First-principles data

formula	symmetry	case	functional	remark	result
α-GeSe	Pnma	O on Se's site	DD-RSH-CAM	-	sole stable charge state 0.00 e
chlorine incorporated in place of oxygen in an amorphous In-Ga-O network (In-to-Ga ratio of 3 to 1)	-	on the site of a host O formerly bound to In (2.15 Å), In (2.16 Å), In (2.17 Å) and In (2.21 Å)	DD-PBE0	a learned potential made the glass; not checked against measurements; one site in one model; includes a lasting rearrangement of the glass	Fermi level, counted upwards from the conduction band minimum, at which the ion takes two electrons and parts into a neutral O vacancy and a distant ion (charge +1) 0.78 eV
N-covered Nb(110) at a coverage of 9.8 N atoms/nm², starting from the clean surface	-	reaction NH3(g) → N(surface) + 3/2 H2(g), 0.92 nm² supercell	rev-vdW-DF2//r²SCAN+rVV10	r2SCAN+rVV10 missed its lab check; a rebuilt layer, which a real surface needn't reach	coverage-averaged reaction energy, 0 → this coverage -1.81 eV
dissociation of SiFI* into SiI* and F* on the Si-terminated HfSi(210) surface (lattice parameters b < c < a)	-	-	optB88-vdW//rev-vdW-DF2	the same calculation in rev-vdW-DF2 missed its lab check	intrinsic activation energy of the surface step, from the adsorbed reactant 0.25 eV